DFT results

| compound | symmetry | system | method | remark | me* [m_e] | measured |
|---|---|---|---|---|---|---|
| antifluorite Na2S | Fm-3m | - | LDA | - | 0.27 | - |
| ordered In0.5Al0.5P0.5As0.5 | Pmm2 | - | WC | - | 0.10 | - |
| antifluorite Li2Te | - | +2.4% [111] uniaxial strain, lateral dimensions fixed | LDA (VWN) | - | 0.36 | - |
| clausthalite (PbSe) | - | under uniaxial strain of +3.6% in the [001] direction | PBE | - | 0.13 | unstrained PbSe (Fm-3m): electron mass 0.07 m_e (300 K) |
| Al3PAs2 | P3m1 | +1% biaxial strain in the (10-10) plane | PBEsol | - | 0.32 | - |
| cubic ZnS | - | +3% biaxial strain parallel to (001) | WC | - | 0.16 | unstrained ZnS (zincblende, F-43m): electron mass 0.34 m_e (average mass at zone centre) |
| K2NiF4-type Sr2TiO4 | - | -3% equibiaxial strain in (001), other strain components zero | PBE | doubtful | 0.56 | - |
| B1 CaTe | - | - | r2SCAN | - | 0.37 | - |
| double perovskite Cs2NaYF6 | - | - | r2SCAN | - | 0.46 | - |
| AlB2N3 | I-4m2 | +0.5% biaxial strain parallel to (100) | GLLB-SC | - | 0.46 | - |
| B2NP | I-42d | +1% biaxial strain parallel to (110) | GLLB-SC | doubtful | 0.36 | - |
| ZrSiC2 | P3m1 | - | LDA (VWN) | doubtful | 0.24 | - |
| wurtzite ZnO | P63mc | - | r2SCAN | - | 0.19 | electron mass 0.28 m_e (density-of-states) |
| titanium tin sulfide (TiSnS4) | I-4 | at the lattice parameters of ZrSnS4 | AM05 | - | 0.62 | - |
| wurtzite BP | P63mc | +2.4% biaxial strain in the (11-20) plane, other dimensions held | SCAN | doubtful | 0.35 | unstrained BP (zincblende, F-43m): electron mass 0.67 m_e (300 K) |
| GeS2 | I-42d | at the lattice parameters of GeSe2 | PBEsol | - | 0.55 | - |
| ordered In0.5Sc0.5N | R3m | - | PBEsol | - | 0.20 | - |
| cubic BAs | F-43m | -1.5% biaxial strain parallel to (001) | SCAN | - | 0.29 | - |
| GaB2N2P | I-4m2 | +2.4% biaxial strain parallel to (001) | PBEsol | - | 0.41 | - |
| B3 TiC | - | - | r2SCAN | - | 0.58 | - |
| ordered Ga0.5Al0.5P | P-4m2 | +1.2% biaxial strain parallel to (110) | optB88-vdW | - | 0.19 | - |
| w-BN | P63mc | at 10 GPa | PBEsol | - | 0.40 | - |
| anatase TiO2 | - | pressurized to 7.5 GPa | r2SCAN | - | 0.58 | TiO2 (anatase, I41/amd) at ambient pressure: electron mass 1 m_e (smallest effective mass, slightly oxygen-deficient) |
| delafossite AgInO2 | R-3m | +0.5% biaxial strain parallel to (0001) | PBE | doubtful: the gap is so narrow that the bands may be inverted | 0.27 | - |
| Al2BP3 | I-4m2 | +1% uniaxial strain along [100] | PBEsol | - | 0.33 | - |
| cubic CdTe | - | +2.4% equibiaxial strain in (001), other strain components zero | PBE | - | 0.04 | unstrained CdTe (zincblende, F-43m): electron mass 0.11 m_e (300 K) |
| AlSb | F-43m | - | PBEsol | - | 0.34 | electron mass 0.3 m_e (optical) |
| ordered In0.5Ga0.5N | P3m1 | +2.4% biaxial strain parallel to (0001) | PBE | - | 0.05 | - |
| rhombohedral LiNbO3 | R3c | pressurized to 16 GPa | AM05 | - | 1.06 | - |
| ordered Sc0.5Ga0.5N | P3m1 | - | LDA | - | 0.27 | - |
| fluorite CaF2 | - | - | PBE | - | 0.55 | - |
| antifluorite Na2Se | - | - | PBE | - | 0.24 | - |